PBEsol predicts that the band of the N-H stretch of weakly hydrogen-bonded NH2 bonded to Hf and Si (the higher in wavenumber of 2 such; one mode per cell) at the reacting site after the step N-H* + HfBr4 → N-HfBr3* + HBr on β-Si3N4(0001) with 6.0 NH2 and 6.0 NH per nm² (1.5 nm² cell) (remark: the product may have lower forms) has an average length of the bonds undergoing the stretching vibration of 1.027 Å.
r²SCAN+rVV10 gives the band of the antisymmetric C-H stretch of CH3 bonded to Si (6 modes per cell) at the reacting site before the step O-SiMe3* + ZnEt2 → O-ZnEt* + SiMe3Et (earlier: SiMe3(NMe2) binds at O-H and loses NMe2 as HNMe2) on α-cristobalite SiO2(101) with a single-silanol density of 4.9 nm⁻² (1.6 nm² surface cell) an average length of the bonds undergoing the stretching vibration of 1.095 Å and a Cartesian force constant of the bonded pair projected onto the bond axis of 30.0 eV/Å².
rev-vdW-DF2 gives the band of the antisymmetric Si-H stretch of SiH3 bonded to Ge (2 modes per cell) at the reacting site after the step SiH3CH3(g) → SiH3* + CH3* (at the two atoms of one dimer (bare Si and bare Ge)) on otherwise hydrogen-saturated 2×1 silicon (001) surface (2.4 nm² surface cell) (remark: the product may have lower forms) an average length of the bonds undergoing the stretching vibration of 1.496 Å.
rev-vdW-DF2 gives the band of the symmetric N-C stretch of CH3 bonded to N (one mode per cell) at the reacting site after the step SiMe3(NMe2) → SiMe3* + NMe2* on Ru(0001), with a quarter layer of O in hcp hollows (2×2) (1.0 nm² cell) (remark: the product may have lower forms) an average length of the bonds undergoing the stretching vibration of 1.470 Å.